[PBEsol] Zn2Ni9Fe (space group P4/mmm, No. 123), -3% biaxial strain in (001), no Poisson relaxation: mean nearest-neighbour (NN) spacing = 2.406 angstrom, shortest Ni–neighbor distance in the first coordination shell = 2.406 angstrom, distance from nickel to the furthest atom in its first coordination sphere = 2.471 angstrom
[HSE06] Cd3Pb5O8 (space group Cm), on the lattice of Sr3Pb5O8: mean nearest-neighbour (NN) spacing = 2.185 angstrom, average nearest-neighbor distance at the 6-coordinate Cd site = 2.608 angstrom
[r²SCAN] NiPtFeTi (space group P4mm, No. 99), cell parameters taken from MnFePtNi: mean nearest-neighbour (NN) spacing = 2.541 angstrom, average nearest-neighbor distance at the 14-coordinate Ti site = 2.788 angstrom
[r²SCAN] Ga7N2P2As3 (space group R3m, No. 160), applied [0001]–[1-100] shear of +2.4%: mean nearest-neighbour (NN) spacing = 2.209 angstrom, shortest As–neighbor distance in the first coordination shell = 2.354 angstrom, distance from arsenic to the furthest atom in its first coordination sphere = 2.440 angstrom